Simulation summary

Crystal; Space group; System; Functional; Remark; Substitution energy [eV]
Ta3NbC4; Cmmm; Cl substituting for C (next to 1 Nb and 5 Ta), 1 in 16; vdW-DF; doubtful: it includes the strain energy of another functional's geometry; 3.00
D023 Al3Hf; -; Mo incorporated on the Hf sublattice, 1 out of 10; MACE-MPA-0 (machine-learned potential); -; 0.91
MoTiN2; P-3m1; C incorporated on the N sublattice, 1 out of 18; PBE; doubtful: it includes the strain energy of another functional's geometry; 1.67
ordered LiTa0.5Nb0.5O3; R3; Mo incorporated on the Ta sublattice, 1 out of 4; WC; doubtful: it includes the strain energy of another functional's geometry; 3.94
ordered W0.5Mo0.5SSe; P-6m2; Fe incorporated on the Mo sublattice, 1 out of 4; MACE-MPA-0+D3(BJ) (machine-learned potential); -; 2.25
rock-salt SrS; -; P incorporated on the S sublattice, 1 out of 27; r2SCAN; -; 3.82
BiSbSeTe2; Cm; As incorporated on the Te sublattice (site 1 of 4), 1 out of 12; MACE-MPA-0+D3(BJ) (machine-learned potential); -; 0.45
NiCo3Si8; Pm-3m; Ag incorporated on the Ni sublattice, 1 out of 4; LDA; doubtful: it includes the strain energy of another functional's geometry; 2.89